Calculations on the reaction Si-O + HBr → Si-Br + H-O of one molecule with one Si-O bond in non-crystalline La2Si2O7 (at one 1.66 Å bond picked for a low transition state, with the attacked Si bonded to 4 O, and the leaving O to 2 Si at an angle of 123° to the bond, in the product) with r²SCAN+rVV10 (remark: a learned potential made the glass; other bonds change too) yield a distance from the attacked Si to the leaving O of 2.98 Å, a distance from the attacked Si to the molecule's Br of 2.30 Å, a distance from the molecule's Br to the transferred H of 3.93 Å and a distance from the leaving O to the transferred H of 1.01 Å. Calculations on the reaction Si-O + CH3OH → Si-OCH3 + H-O of one molecule with one Si-O bond in non-crystalline Zn2SiO4 (at one 1.65 Å bond picked as typical, with the attacked Si bonded to 4 O, and the leaving O to 1 Si and 2 Zn at angles of 90° and 161° to the bond, with the molecule beside it, before it reacts) with r²SCAN+rVV10 (remark: a learned potential made the glass; other bonds change too) yield a distance from the attacked Si to the leaving O of 1.63 Å, a distance from the attacked Si to the molecule's O of 2.68 Å, a distance from the molecule's O to the transferred H of 1.00 Å and a distance from the leaving O to the transferred H of 3.53 Å. With r²SCAN+rVV10, we obtain for the reaction Si-O + HCl → Si-Cl + H-O of one molecule with one Si-O bond in a-SiOCN (11 at.% H, Si40O40N18C10H14 supercell) (at one 1.62 Å bond picked as typical, with the attacked Si bonded to 3 O and 1 N, and the leaving O to 2 Si at an angle of 120° to the bond, in the product) (remark: the glass is a bond-switching model; the attacked bond doesn't fully break) a distance from the attacked Si to the leaving O of 1.80 Å, a distance from the attacked Si to the molecule's Cl of 2.21 Å, a distance from the molecule's Cl to the transferred H of 3.62 Å and a distance from the leaving O to the transferred H of 0.99 Å. Calculations on the reaction Si-O + H2 → Si-H + H-O of one molecule with one Si-O bond in amorphous SiO2 of ordinary density, built by bond switching (at one 1.61 Å bond picked as typical, with the attacked Si bonded to 4 O, and the leaving O to 2 Si at an angle of 146° to the bond, in the product) with r²SCAN+rVV10 (remark: the glass is a bond-switching model) yield a distance from the attacked Si to the leaving O of 2.34 Å, a distance from the attacked Si to the molecule's attacking H of 1.46 Å, a distance from the molecule's attacking H to the transferred H of 3.14 Å and a distance from the leaving O to the transferred H of 0.97 Å.